Calculated properties

When a missing O atom next to a missing Si atom in Si2N2O (space group Cmc21) (charge 0, spin 1, about C1 symmetry, nucleus: Si with 1 O at 1.63 Å and 3 N at 1.69 to 1.74 Å, 1.69 Å from the atom with the most spin, the higher in isotropic coupling's size of 2 such) is calculated with DD-PBE0 on HSE06 geometries (remark: the ground state is unsure; the isotropic part lacks core polarization), the isotropic ²⁹Si hyperfine coupling a is 16.4 MHz and the axial ²⁹Si hyperfine coupling b (A∥ = a + 2b) is -1.06 MHz.

When an Au dopant on a Ga site in wurtzite GaN (lowest-energy structure taken separately for each charge) is calculated with DD-r2SCAN (remark: not checked against measurements), the lowest principal value of the elastic dipole (positive if it expands the crystal) (charge -1, Fermi level at the valence band top) is 9.9 eV, the middle principal value of the elastic dipole (positive if it expands the crystal) (charge -1, Fermi level at the valence band top) is 11.9 eV and the highest principal value of the elastic dipole (positive if it expands the crystal) (charge -1, Fermi level at the valence band top) is 11.9 eV.